## amorphous 77.1SiO2·6.7La2O3·11.2CaO·5Na2O
r²SCAN+rVV10 results
remark: a learned potential made the glass
density: 3.032 g/cm³
Young's modulus: 71.7 GPa
mean coordination of the cations: 4.69
mean bond length: 1.967 Å
formation energy: -3.09 eV/atom

## amorphous 30HfO2·70TeO2
r²SCAN+rVV10 results
remark: a learned potential made the glass
density: 6.238 g/cm³
Young's modulus: 55.4 GPa
mean coordination of the cations: 4.71
mean bond length: 2.018 Å
formation energy: -1.88 eV/atom

## amorphous Hf48Y26Al20Zr6 oxide
r²SCAN+rVV10 results
remark: a learned potential made the glass
density: 7.108 g/cm³
Young's modulus: 139 GPa
mean coordination of the cations: 6.08
mean bond length: 2.122 Å
formation energy: -3.67 eV/atom

## amorphous 72.9SnO2·10.5Ga2O3·16.6ZrO2
r²SCAN+rVV10 results
remark: a learned potential made the glass
density: 6.186 g/cm³
Young's modulus: 124 GPa
mean coordination of the cations: 5.75
mean bond length: 2.051 Å
formation energy: -2.07 eV/atom

## amorphous Ge14Te78Se8
r²SCAN+rVV10 results
remark: a learned potential made the glass
density: 5.389 g/cm³
Young's modulus: 18.4 GPa
mean coordination: 2.41
mean bond length: 2.706 Å
formation energy: 0.0634 eV/atom

## amorphous In78Si16Mg6 oxide
r²SCAN+rVV10 results
remark: a learned potential made the glass
density: 5.995 g/cm³
Young's modulus: 99.8 GPa
mean coordination of the cations: 5.32
mean bond length: 2.088 Å
formation energy: -2.06 eV/atom

## amorphous 10.5Bi2O3·19.9HfO2·5.5TiO2·64.1TeO2
r²SCAN+rVV10 results
remark: a learned potential made the glass
density: 6.603 g/cm³
Young's modulus: 56.0 GPa
mean coordination of the cations: 4.76
mean bond length: 2.078 Å
formation energy: -1.75 eV/atom

## amorphous Co65Y15Si14B6
DFT (r2SCAN) results
remark: a learned potential made the glass
density: 6.969 g/cm³
mean coordination: 11.7
mean bond length: 2.636 Å
formation energy: -0.131 eV/atom

## amorphous Si52La25Zr23 oxide
r²SCAN+rVV10 results
remark: a learned potential made the glass
density: 4.168 g/cm³
Young's modulus: 80.3 GPa
mean coordination of the cations: 5.25
mean bond length: 2.061 Å
formation energy: -3.34 eV/atom

## amorphous Si39Sr39Mg22 oxynitride with 23% N
a learned potential results
density: 3.598 g/cm³
number density: 69.69 atoms/nm³
mean coordination of the cations: 5.245

## amorphous Al0.57Zr0.43O1.247N0.312
r²SCAN+rVV10 results
remark: a learned potential made the glass
density: 4.382 g/cm³
Young's modulus: 163 GPa
mean coordination of the cations: 5.24
mean bond length: 1.992 Å
formation energy: -2.99 eV/atom

## amorphous Zn57Sn25Ge11In7 oxide
r²SCAN+rVV10 results
remark: a learned potential made the glass
density: 5.946 g/cm³
Young's modulus: 106 GPa
mean coordination of the cations: 4.87
mean bond length: 2.014 Å
formation energy: -1.68 eV/atom

## amorphous Fe56Ni33Ta11
DFT (r2SCAN) results
remark: a learned potential made the glass
density: 9.581 g/cm³
mean coordination: 12.5
mean bond length: 2.591 Å
formation energy: 0.0528 eV/atom

## amorphous 45.9Y2O3·49.6ZrO2·4.5Ta2O5
r²SCAN+rVV10 results
remark: a learned potential made the glass
density: 5.388 g/cm³
Young's modulus: 115 GPa
mean coordination of the cations: 6.25
mean bond length: 2.225 Å
formation energy: -3.73 eV/atom

## amorphous Zr90Ti10 oxide
r²SCAN+rVV10 results
remark: a learned potential made the glass
density: 5.432 g/cm³
Young's modulus: 146 GPa
mean coordination of the cations: 6.58
mean bond length: 2.124 Å
formation energy: -3.63 eV/atom

## amorphous In54Sn29Zr17 oxide
r²SCAN+rVV10 results
remark: a learned potential made the glass
density: 6.457 g/cm³
Young's modulus: 115 GPa
mean coordination of the cations: 5.82
mean bond length: 2.130 Å
formation energy: -2.12 eV/atom

## amorphous Si62Al22Ca16 oxide
r²SCAN+rVV10 results
remark: a learned potential made the glass
density: 2.594 g/cm³
Young's modulus: 80.3 GPa
mean coordination of the cations: 4.43
mean bond length: 1.844 Å
formation energy: -3.10 eV/atom

## amorphous Y0.38Al0.34Hf0.28O0.753N0.591
r²SCAN+rVV10 results
remark: a learned potential made the glass
density: 6.077 g/cm³
Young's modulus: 140 GPa
mean coordination of the cations: 5.29
mean bond length: 2.141 Å
formation energy: -2.68 eV/atom

## amorphous In56Mg21Ga16Zn7 oxide
r²SCAN+rVV10 results
remark: a learned potential made the glass
density: 5.913 g/cm³
Young's modulus: 112 GPa
mean coordination of the cations: 5.15
mean bond length: 2.085 Å
formation energy: -2.00 eV/atom

## amorphous Co85P10Fe5
DFT (r2SCAN) results
remark: a learned potential made the glass
density: 8.457 g/cm³
mean coordination: 12.4
mean bond length: 2.501 Å
formation energy: -0.00153 eV/atom

## amorphous Ge23As7Se39S31
r²SCAN+rVV10 results
remark: a learned potential made the glass
density: 3.552 g/cm³
Young's modulus: 14.8 GPa
mean coordination: 2.53
mean bond length: 2.314 Å
formation energy: -0.174 eV/atom

## amorphous 81.7SiO2·9.5Al2O3·8.9Na2O
r²SCAN+rVV10 results
remark: a learned potential made the glass
density: 2.350 g/cm³
Young's modulus: 66.6 GPa
mean coordination of the cations: 4.24
mean bond length: 1.810 Å
formation energy: -2.95 eV/atom

## amorphous As46Ge20Se34
r²SCAN+rVV10 results
remark: a learned potential made the glass
density: 4.594 g/cm³
Young's modulus: 24.2 GPa
mean coordination: 2.86
mean bond length: 2.448 Å
formation energy: -0.0298 eV/atom

## amorphous Ge33Te38Se29
r²SCAN+rVV10 results
remark: a learned potential made the glass
density: 4.890 g/cm³
Young's modulus: 19.7 GPa
mean coordination: 2.68
mean bond length: 2.538 Å
formation energy: -0.0550 eV/atom

## amorphous Sb28Ge10Te37S25
r²SCAN+rVV10 results
remark: a learned potential made the glass
density: 5.034 g/cm³
Young's modulus: 21.0 GPa
mean coordination: 2.58
mean bond length: 2.655 Å
formation energy: -0.0843 eV/atom

## amorphous (ZnO)0.726(In2O3)0.274
r²SCAN+rVV10 results
remark: a learned potential made the glass
density: 6.249 g/cm³
Young's modulus: 102 GPa
mean coordination of the cations: 4.72
mean bond length: 2.070 Å
formation energy: -1.64 eV/atom

## amorphous 32.9In2O3·37.8ZnO·22.4ZrO2·7Ga2O3
r²SCAN+rVV10 results
remark: a learned potential made the glass
density: 6.178 g/cm³
Young's modulus: 114 GPa
mean coordination of the cations: 5.22
mean bond length: 2.087 Å
formation energy: -2.10 eV/atom

## amorphous 85.1TiO2·14.9La2O3
r²SCAN+rVV10 results
remark: a learned potential made the glass
density: 4.662 g/cm³
Young's modulus: 101 GPa
mean coordination of the cations: 6.14
mean bond length: 2.126 Å
formation energy: -3.47 eV/atom

## amorphous Fe56B24Ti20
DFT (r2SCAN) results
remark: a learned potential made the glass
density: 6.478 g/cm³
mean coordination: 11.9
mean bond length: 2.513 Å
formation energy: -0.120 eV/atom

## amorphous Ti68La32 oxide
r²SCAN+rVV10 results
remark: a learned potential made the glass
density: 4.928 g/cm³
Young's modulus: 108 GPa
mean coordination of the cations: 6.48
mean bond length: 2.187 Å
formation energy: -3.51 eV/atom

## amorphous 23.9La2O3·21Ta2O5·29TiO2·26.1GeO2
r²SCAN+rVV10 results
remark: a learned potential made the glass
density: 6.130 g/cm³
Young's modulus: 80.8 GPa
mean coordination of the cations: 6.00
mean bond length: 2.161 Å
formation energy: -3.13 eV/atom

## amorphous Al0.56Ba0.44O0.884N0.264
r²SCAN+rVV10 results
remark: a learned potential made the glass
density: 4.443 g/cm³
Young's modulus: 74.1 GPa
mean coordination of the cations: 5.19
mean bond length: 2.377 Å
formation energy: -2.69 eV/atom